Simulation summary

optB86b-vdW predicts that AsCl3F2Fr2O [No. 8] (remark: doubtful: it includes the strain energy of another functional's geometry) has an energy of mixing from Fr2AsOF5 and Fr2AsOCl5 in the I4mm structure of 17.09 meV/atom.

HSE06 gives CHf2N2Zr [No. 156] a volume of 12 Å³/atom.